At the rev-vdW-DF2 level, MoO₂Cl₂ on Si-terminated tetragonal MoSi₂(112) with 5.6 preadsorbed I atoms per nm² (slab cell with a surface area of 1.24 nm²) (remark: the surface itself rearranges; the layer rearranges into a higher form than its reference, and a lower one may exist; the search may have missed a lower arrangement of the layer) shows a longest Mo–O bond in the adsorbed species of 2.21 Å.